amorphous Si44O66 (SiOₓ, x = 1.5), one He atom, at one cell's bottleneck, in a ring of 7 Si and 6 O atoms, centred 2.16 Å from the nearest atom of the undisturbed glass, closest contact He to O 2.34 Å, at the transition state
functional: r²SCAN+rVV10
remark: the glass is a bond-switching model
maximum guest harmonic frequency in the frozen-host approximation: 450 cm⁻¹
2nd highest harmonic vibrational wavenumber of the guest in the rigid glass: 390 cm⁻¹

monoclinic HfO2, yttrium–lanthanum defect pair (YHf–LaHf), charge -1, spin 1/2, about C1 symmetry, nucleus: Hf with 7 O at 2.01 to 2.33 Å, 2.06 Å from the atom with the most spin
functional: DD-PBE0 on HSE06 geometries
remark: this charge is never the stable one
site spin magnetisation (Voronoi-cell integration): -0.014 electrons

single Zn atom adsorbed on monolayer MoS2, unreacted with the surface
functional: HSE06+D3(BJ)//r²SCAN+rVV10
remark: the same calculation in r2SCAN+rVV10 missed its lab check
E_bind vs. free atom (> 0 if bound): 0.42 eV

otherwise clean GaSb(110) surface, reaction C2H5* + H* → C2H6(g) (recombinative desorption) at two bonded surface atoms (Ga-C2H5 and Sb-H), 1.58 nm² cell
functional: RPBE//r²SCAN+rVV10
remark: r2SCAN+rVV10 missed its lab check on barriers
ΔE‡: 1.24 eV
barrier for the back reaction of the adsorbed products: 1.99 eV

N* on Cu(111), the most weakly bound atom of an adsorbed layer of 9.9 N atoms/nm² (5 per cell), with the others left on the surface, most stable site
functional: rev-vdW-DF2
remark: the layer reconstructs the surface, and other reconstructions may be lower; metastable, as a structure with two adatoms bonded lies lower
lowest of the three vibrational frequencies of N (host atoms fixed): 435 cm⁻¹
N local vibrational mode (LVM) frequency, middle of three, host frozen: 461 cm⁻¹
N vibrational frequency (highest of three modes, frozen lattice): 528 cm⁻¹

amorphous phase of In-Ga-Zn-O with 2:1:3 cation stoichiometry, Zn atom (neighbours O at 2.01, 2.01 and 2.08 Å; H at 1.73 Å; nearest metal Zn at 3.05 Å; 1.73 Å from the defect) at an O vacancy holding one H (charge +1; as H on metal; the missing O was bonded to 2 In and 2 Zn; nearest metals Zn at 2.0 Å, In at 2.3 Å, In at 2.3 Å, Zn at 3.0 Å and Zn at 3.1 Å)
functional: r²SCAN
remark: such values missed their lab check; a learned potential made the glass
zinc-67 quadrupolar coupling C_Q: 15.7 MHz
η (EFG): 0.85

surface reaction HCOOH* → COOH* + H* over Ir(211) in the presence of 1.6 adsorbed acac groups per nm², 1.82 nm² cell, acac: acetylacetonate
functional: harmonic transition-state theory on rev-vdW-DF2
remark: this method missed its lab check on clean surfaces' barriers; the layer has a lower arrangement that the search missed; counts from the reactant's rearranged layer; the top may be too high, as its layer is in a higher form than the reactant's; the search may have missed a lower arrangement of the layer
log10(k_rev/s⁻¹) at 300 °C, per site at unit coverages: -0.3

P_Si–H near the SiO2-on-Si(001) interface, model 3, 0.3 Å into the Si from interface 1
functional: r²SCAN
remark: one site in one model; the passivant doesn't stay bonded at the defect; not checked against measurements
E_b(H) at constant q = 0 (vs. free H atom, E_b > 0 means bound): 3.91 eV
binding energy relative to an isolated H atom with the Fermi level at the Si valence band maximum (positive = bound): 3.16 eV
BE relative to gas-phase atomic H (E_F = (E_C + E_V)/2 of Si, positive = favorable binding): 3.54 eV
energy gained on binding a free hydrogen atom when the Fermi level lies at the conduction band minimum of silicon: 3.91 eV

amorphous phase of In-Ga-Zn-O with 1:2:1 cation stoichiometry, Ga atom (bonded to 4 O; 3.43 Å from the defect) at interstitial H (charge -1; as H on metal; nearest metals Ga at 1.5 Å, Zn at 2.3 Å, Ga at 3.1 Å, Ga at 3.2 Å and Ga at 3.2 Å)
functional: LAK on r²SCAN geometries
remark: such values missed their lab check; a learned potential made the glass; usually not the lowest form at this charge
⁷¹Ga C_Q: 14.2 MHz

ordered Hf0.5Zr0.5O2 in Pc, hydrogen–vacancy defect pair (H_{i}–v_{O}), on the O site with 1 Hf + 2 Zr neighbours at a mean 2.11 Å, net spin 0 μB at charge +1 and 1 μB at charge 0
functional: HSE06 + one-dimensional multiphonon theory
remark: one charge is never the lowest (negative U); from an extrapolated curve; near or past the s-wave limit, so it only shows fast capture; such values missed their lab check badly, and real capture can be far faster
direct nonradiative multiphonon electron capture cross section at room temperature, initial charge state +1: 1.8e-13 cm²
direct nonradiative multiphonon electron capture cross section at T = 150 K, initial charge state +1: 3.9e-13 cm²
direct nonradiative multiphonon electron capture cross section at T = 450 K, initial charge state +1: 1.1e-13 cm²
direct multiphonon electron capture coefficient at room temperature for the defect in charge state +1: 1.5e-06 cm³/s
E_a of the electron capture cross section around 300 K, defect initially in charge state +1: -0.03 eV

the aqueous cleavage of the Si-O bond of SiF3-OSiH3 (a cluster model of SiO2) by NH2OH (by its O), 3 further explicit waters, etchant at 1 mol/L, associative path
functional: ωB97M-V/SMD//B3LYP-D4
remark: this method missed its lab check
Gibbs energy of activation at 25 °C taken as the largest increase from the reactants or any preceding minimum: 37.0 kJ/mol
decadic logarithm of the Eyring–Polanyi rate per bond in s⁻¹ at 25 °C with etchant at 1 mol dm⁻³: 6.3

YAl3N4 in Cm, silver replacing aluminum (AgAl), an ordered alloy, on the 2a site with 4 N neighbours at a mean 1.96 Å
functional: HSE
ZPL of the conduction-band-to-defect transition (initial charge state -1): 2.39 eV
relaxation energy for electron capture in charge state -1: 0.55 eV
mean energy of the phonons coupled to electron capture by a center of charge -1: 67 meV
lower bound to the Huang-Rhys S factor for electron capture at a centre in charge state -1: 8.2
classical barrier height E_b for radiationless electron capture at defect charge -1: 1.54 eV
vertical emission energy for radiative electron capture by the -1 state: 1.84 eV

m-HfO2(001)/a-SiO2 heterostructure, Si atom (bonded to 3 O at 1.61 to 1.67 Å and 1 Si at 2.47 Å; 1.3 Å from the defect's centre; 5.0 Å into the amorphous SiO2 from the interface) at an O vacancy (charge 0; 4.9 Å into the amorphous SiO2 from the interface) in a stack
functional: PBEsol ΔSCF on HSE06 geometries
remark: atoms' shifts narrowly missed their lab check; one small model of the interface; the frozen core made Si's shifts 12% too large in test molecules
ΔBE(Si 2p) vs. the interior mean of defect-free amorphous SiO2: -0.74 eV
initial-state (IS) core-level shift ΔE_IS of Si 2p, with the mean binding energy inside the defect-free amorphous SiO2 taken as zero: -0.18 eV
final-state contribution to the Si 2p core-level shift relative to the mean line inside defect-free amorphous SiO2: -0.56 eV

SiO2 layer on Si0.75Ge0.25(110) strained to match silicon in-plane, Si dangling bond (backed by three Si, a centre of the Pb family) near the interface, 0.7 Å into the Si0.75Ge0.25 from interface 2, total charge 0, reaction: Si-H → H in one of that atom's back bonds
functional: r²SCAN
remark: one path at one site in one model; the end is hardly a minimum; the same calculation in HSE06 missed its lab check
energy of the transition state relative to the final state: 0.00 eV
energy of reaction (final minus initial state): 1.92 eV

TiSi2O6 glass, one CO2 molecule, at one cell's lowest site, centred 2.62 Å from the nearest atom of the undisturbed glass, closest contact O to Ti 2.28 Å
functional: rev-vdW-DF2 on r²SCAN+rVV10 geometries
remark: not checked against measurements; a learned potential made the glass; bonds of the glass change; for the intact gas, which may also react with the glass; counted from a lower form of the glass
binding energy of the dissolved species in the host (free gas as zero, negative if bound): -0.17 eV

subsurface interstitial S under the Si-terminated C49-TiSi2(021) surface, axes a < c < b, 1.2 S atoms/nm², most stable site 2.37 to 4.73 Å deep
functional: rev-vdW-DF2
remark: the real surface would probably be partly covered by its own adatoms; metastable, as a structure with a displaced host atom lies over 1 eV lower
S z-coordinate relative to the top atoms of the clean slab (positive towards vacuum): -5.37 Å
shortest S–Si distance: 2.08 Å
shortest S–Ti distance: 2.25 Å
atoms-in-molecules (AIM) charge of sulfur: -1.40 e

amorphous In-Zn oxide (In:Zn = 5:1), In atom (neighbours O at 2.07, 2.10, 2.12, 2.14 and 2.19 Å; nearest metal In at 3.14 Å; 2.56 Å from the defect) at interstitial H (charge +1; as a hydroxyl; nearest metals Zn at 2.5 Å, In at 2.6 Å, In at 2.6 Å, In at 3.0 Å and Zn at 3.2 Å)
functional: r²SCAN ΔSCF
remark: not checked against measurements; a learned potential made the glass; without the cell's charged background, about 0.2 eV higher per unit of positive charge
ΔE_B(In 3d) with respect to the pristine-film In average: 0.19 eV

lanthanum-substituted tetragonal HfO2 (P42/nmc) with a cation doping level of 6.25%, a compensating vacancy concentration of 1.56% of O sites and sequential dopant filling of adjacent cation layers parallel to (010) of the ferroelectric phase, stress-free, Hf30La2O63 cell
functional: GGA-PBEsol
remark: not checked against measurements; the tetragonal cell is distorted, and is tetragonal only on average
smallest pseudocubic lattice constant: 5.106 Å
intermediate pseudocubic lattice parameter: 5.123 Å
long-axis lattice parameter of the pseudocubic cell: 5.143 Å

the reaction AlH2(iPr-amd)* → AlH(iPr-amd)* + H* on Al-terminated Ni2Al3(10-11), iPr-amd: N,N'-diisopropylacetamidinate
functional: RPBE//rev-vdW-DF2
remark: this method puts whole depositions too far uphill
reaction energy relative to isolated adsorbed species, without coadsorbate interactions: -0.50 eV

amorphous phase of In-Ga-Zn-O with 10:1:1 cation stoichiometry, O atom (bonded to 3 In and 1 Ga; 3.33 Å from the defect) at an O vacancy with one H 3.3 Å away (charge -1; as H on metal; the missing O was bonded to 2 Ga and 1 Zn; the metals nearest to the vacant site are Ga at 1.6 Å, In at 2.0 Å, Ga at 2.2 Å, Zn at 3.3 Å and In at 3.7 Å)
functional: r²SCAN
remark: not checked against measurements; a learned potential made the glass; it may ionize in a larger cell; metals trap two of the electrons, and in HSE06 such forms are almost never as stable as charge +1; includes a lasting rearrangement of the glass; without the cell's charged background, about 0.2 eV higher per unit of positive charge; with the core hole its sign may differ
initial-state O 1s core-level binding energy shift relative to the O average in the defect-free film: 0.59 eV
ΔE_B(O 1s, initial state) with respect to the same site in the defect-free cell: 0.15 eV

zinc-blende GeSi in F-43m, Au on Si's site, ordered model, charge +1, no free-carrier scattering, 1e20 defects/cm³
functional: HSE06 (partly with r²SCAN force constants) + T-matrix and Boltzmann transport
remark: the same calculation in r2SCAN missed its lab check on dopants that give free carriers; rough, as its electronic state depends on the k-points; the real, disordered material conducts heat much less well; rough, as an atom is too loosely held to be harmonic; the force constants are rough
lattice thermal conductivity at room temperature with defect scattering from the mass difference only: 43.4 W m⁻¹ K⁻¹
κ_L (300 K, defect IFC perturbation only): 22.1 W m⁻¹ K⁻¹

4H-SiC in P63mc, S on C's site next to a vacancy of C, in its lowest form at each charge
functional: HSE
remark: not checked against measurements
lowest principal value of the force dipole tensor at defect charge q = +2, Fermi level at the top of the valence band (positive when it dilates the crystal): 4.0 eV
intermediate principal value of the elastic dipole tensor (positive = expansive) for charge state +2, Fermi level at the VBM: 5.6 eV
largest principal elastic dipole component, q = +2, Fermi level referenced to and set at the VBM (positive sign for lattice dilation): 23.6 eV

reaction cyclo[CCCHCHCHCH]* → CCHCHCHCHC* on Mo/Si-terminated tetragonal MoSi2(110)
functional: harmonic transition-state theory on optB88-vdW//rev-vdW-DF2
remark: the same calculation in rev-vdW-DF2 missed its lab check on barriers
log10(k_1/s⁻¹), forward step, T = 200 °C: -7.5
log10(k_1/s⁻¹), forward step, T = 300 °C: -3.8
log10(k_1/s⁻¹), forward step, T = 400 °C: -1.2
log10(k_−1/s⁻¹), reverse step, T = 300 °C: -3.7

GeSe glass, one N2 molecule, at one cell's lowest site, centred 3.33 Å from the nearest atom of the undisturbed glass, closest contact N to Ge 3.27 Å, at rest
functional: r²SCAN+rVV10
remark: a learned potential made the glass
net Bader charge on the molecule: -0.06 e
intramolecular bond distance: 1.113 Å
max. glass-atom displacement: 0.18 Å
strain energy E_strain of the host glass: 0.02 eV

interstitial Cl in the W(100) subsurface, 1.2 Cl atoms/nm², most stable site 2.15 to 4.3 Å deep
functional: r²SCAN+rVV10 on rescaled rev-vdW-DF2 geometries
remark: the same calculation in rev-vdW-DF2 missed its lab check on pure metals
chlorine incorporation energy for μ_Cl = E(HCl) − ½ E(H2) (gas-phase references, negative if exothermic): 8.76 eV
energy with respect to surface-adsorbed Cl: 11.29 eV

amorphous Ga-Zn oxide (Ga:Zn = 1:1), O atom (bonded to 2 Ga and 1 Zn at 1.82 to 2.06 Å), defect-free, quenched sample 4
functional: r²SCAN
remark: such values missed their lab check; a learned potential made the glass
nuclear quadrupole coupling constant C_Q of ¹⁷O: 6.00 MHz
η (EFG): 0.32

Rh(acac)3 adsorbed on Al-precovered Rh(111) (11.4 Al/nm²), 1.57 nm² cell, acac: acetylacetonate
functional: RPBE//rev-vdW-DF2
remark: the same calculation in rev-vdW-DF2 missed its lab check on clean surfaces; the surface itself rearranges; the layer has a lower arrangement that the search missed; the search may have missed a lower arrangement of the layer
adsorption energy E_ads (negative = bound): -0.27 eV
E_ads − E_ads(clean surface), positive if weaker: -1.82 eV

RuTi in Pm-3m, vacancy-mediated migration of iron, on Ti's site, paired with a vacancy of Ti
functional: r²SCAN
remark: this method missed its lab check; an upper bound
Q at fixed vacancy concentration: 2.79 eV

amorphous phase of In-Ga-Zn-O with 2:3:1 cation stoichiometry, O atom (bonded to 2 In and 1 Ga; 3.58 Å from the defect) at interstitial H (charge +1; as a hydroxyl; nearest metals Zn at 2.3 Å, Zn at 2.4 Å, Ga at 2.4 Å, Ga at 2.5 Å and In at 3.0 Å)
functional: HSE06 on r²SCAN geometries
remark: such values missed their lab check; a learned potential made the glass
nuclear quadrupole coupling constant C_Q of ¹⁷O: 5.64 MHz

atomic I adsorbed on Si-terminated MnP-type RhSi(011) (axes b < a < c) precovered with 8.8 Cl per nm², 1.58 nm² cell
functional: rev-vdW-DF2
d_min(I–Rh), adsorbate I to surface Rh: 2.67 Å

O vacancy capturing one H in amorphous In-Ti-O (In:Ti = 5:1)
functional: DD-PBE0
remark: a learned potential made the glass; not checked against measurements; single trapped electrons weren't searched, and may be lower in hybrids; some of its traps are shallow in r2SCAN, and may ionise in a larger cell; leaves out sites that trap nothing; at some sites another trap is over 1 eV lower
standard deviation over sites of the Fermi level at which charge states +1 and -1 have equal formation energy: 0.26 eV
SD of the (+1/-1) CTL over sites, with any downhill hop taken in both charge states: 0.27 eV

Cl interstitial in amorphous In-Ga-Zn-O (In:Ga:Zn = 3:2:1), at a site where it rests at charge -1 as a chloride ion, with Cl bonded to In at 2.60 Å, In at 2.69 Å, Fermi level at the conduction band minimum, against ½Cl2
functional: HSE06 (relaxed in HSE06)
remark: a learned potential made the glass; not checked against measurements; one site in one model; includes a lasting rearrangement of the glass
defect formation energy E^f[X^q] for q = -1: -1.04 eV